Computed values

Compound & Symmetry & System & Method & Remark & Total spin magnetic moment of the cell [Bohr magnetons] & Maximum atom-resolved spin moment [Bohr magnetons] \\
\hline
Al$_6$PAs$_5$ & P3m1 & lead substituting for aluminum (site 5 of 6), 1 in 18 & PBE+D3(BJ) & doubtful & 0.249 & 0.028 \\